Computed values

1. SrMgYWO6 in Cm: DFT-r2SCAN enthalpy of formation -2.88 eV/atom
2. AuAg in P4/nmm: vdW-DF3-opt1 enthalpy of formation -0.03 eV/atom [experiment: Ag0.5Au0.5 (alloy, Fm-3m): formation enthalpy -0.95 kcal/mol (solid solution)]